{"compound": "substitutional Si on the Ga site at the 180° domain wall lying in the (11-20) plane of wurtzite GaN", "system": "armchair IDB with a defect of charge +1 per 114 Å² of wall, coherent flat-wall migration", "method": "r2SCAN on r2SCAN+rVV10 geometries", "remark": "not checked against measurements; uncorrected for its images' field, which can attract the wall", "E_a for the wall step through the defect, easier direction [eV]": 2.807, "activation energy for the domain wall to step through the defect (harder direction) [eV]": 2.807, "maximum cumulative energy rise as the domain wall passes the defect, easier direction [eV]": 2.807, "E_a for domain-wall motion past the defect (overall, hard direction) [eV]": 2.807}
{"compound": "Ti substituting for Zr at the 180° domain wall on (010) in ferroelectric orthorhombic (Pca2_1) ZrO2", "system": "DW type: tetragonal pattern conserved with no polar-layer offset, charge: 0, defect position in nonpolar parent cell: (0, 0, 0), DW area per defect: 54 Å², DW motion: O stays in its cation tetrahedron", "method": "LDA on r2SCAN+rVV10 geometries", "remark": "not checked against measurements; may be far too low, as this method favours a form midway through the step", "E_a for the wall step through the defect, easier direction [eV]": 0.092, "activation energy for the domain wall to step through the defect (harder direction) [eV]": 0.144, "domain-wall motion barrier without the defect, for the same wall area [eV]": 0.174}
{"compound": "W substituting for Hf at the 180° domain wall on (100) in ferroelectric orthorhombic (Pca2_1) HfO2", "system": "DW type: tetragonal pattern conserved with no polar-layer offset, charge: +2, defect position in nonpolar parent cell: (0, 0, 0), DW area per defect: 51 Å², DW motion: O stays in its cation tetrahedron", "method": "PBEsol on r2SCAN+rVV10 geometries", "remark": "not checked against measurements; the fixed cell favours places midway through a step; depends on the cell's width; uncorrected for its images' field, which can attract the wall", "E_a for the wall step through the defect, easier direction [eV]": 0.581, "activation energy for the domain wall to step through the defect (harder direction) [eV]": 0.585, "maximum cumulative energy rise as the domain wall passes the defect, easier direction [eV]": 0.581, "E_a for domain-wall motion past the defect (overall, hard direction) [eV]": 0.585}
{"compound": "Mn in place of Al at the 180° domain wall on (11-20) in wurtzite AlN", "system": "the armchair inversion boundary, charge -1, one defect per 107 Å² of wall, wall moving held flat", "method": "HSE06 on r2SCAN+rVV10 geometries", "remark": "not checked against measurements; uncorrected for its images' field, which can attract the wall", "E_a for the wall step through the defect, easier direction [eV]": 1.930, "activation energy for the domain wall to step through the defect (harder direction) [eV]": 1.930, "maximum cumulative energy rise as the domain wall passes the defect, easier direction [eV]": 2.123, "E_a for domain-wall motion past the defect (overall, hard direction) [eV]": 2.123}
{"compound": "Lu substituting for Hf at the 180° domain wall on (010) in ferroelectric orthorhombic (Pca2_1) Hf0.5Zr0.5O2", "system": "with tetragonal displacements inverted across the wall and no slip of the polar layers, giving local Pbca order, alternating cation planes normal to c, charge state -1, defect occupying (0, 0, 0) in reduced coordinates of the nonpolar parent, 53 Å² of wall per defect, wall motion taking oxygen across the cation plane", "method": "r2SCAN+rVV10", "remark": "not checked against measurements; uncorrected for its images' field, which can attract the wall", "E_a for the wall step through the defect, easier direction [eV]": 0.829, "activation energy for the domain wall to step through the defect (harder direction) [eV]": 0.857, "maximum cumulative energy rise as the domain wall passes the defect, easier direction [eV]": 0.829, "E_a for domain-wall motion past the defect (overall, hard direction) [eV]": 0.857}
{"compound": "Nb in place of Hf at the 180° domain wall on (100) in polar orthorhombic (Pca21) HfO2", "system": "with the tetragonal pattern reversed and the polar layers in register, charge +1, defect at (0, 0, 0) of the non-polar parent's cell, one defect per 51 Å² of wall, wall moving with oxygen crossing the cation plane", "method": "r2SCAN on r2SCAN+rVV10 geometries", "remark": "not checked against measurements; uncorrected for its images' field, which can attract the wall", "E_a for the wall step through the defect, easier direction [eV]": 0.128, "activation energy for the domain wall to step through the defect (harder direction) [eV]": 0.187, "maximum cumulative energy rise as the domain wall passes the defect, easier direction [eV]": 0.186, "E_a for domain-wall motion past the defect (overall, hard direction) [eV]": 0.188}
{"compound": "N in place of O at the 180° domain wall on (010) in polar orthorhombic (Pca21) ZrO2", "system": "with the tetragonal pattern kept and the polar layers in register, charge -1, defect at (0.25, 0.25, 0.25) of the non-polar parent's cell, 4-fold O site, one defect per 54 Å² of wall, wall moving with oxygen staying in its cation tetrahedron", "method": "HSE06 on r2SCAN+rVV10 geometries", "remark": "not checked against measurements; uncorrected for its images' field, which can attract the wall", "E_a for the wall step through the defect, easier direction [eV]": 0.252, "activation energy for the domain wall to step through the defect (harder direction) [eV]": 0.253, "maximum cumulative energy rise as the domain wall passes the defect, easier direction [eV]": 0.275, "E_a for domain-wall motion past the defect (overall, hard direction) [eV]": 0.275}
{"compound": "O–H⁺ bonded proton at the (110)-plane 180° domain wall in Pca2₁ orthorhombic Hf0.5Zr0.5O2", "system": "tetragonal pattern reversed, polar layers in registry, cation order in alternating planes along c, q = +1, defect at (0.25, 0.75, 0.25) in fractional coordinates of the non-polar parent cell, CN = 3 O site, 74 Å² of wall per defect, O goes through the cation plane during motion", "method": "HSE06 on r2SCAN+rVV10 geometries", "remark": "not checked against measurements; depends on the cell's width; uncorrected for its images' field, which can attract the wall", "E_a for the wall step through the defect, easier direction [eV]": 0.204, "activation energy for the domain wall to step through the defect (harder direction) [eV]": 0.309, "maximum cumulative energy rise as the domain wall passes the defect, easier direction [eV]": 0.440, "E_a for domain-wall motion past the defect (overall, hard direction) [eV]": 0.440}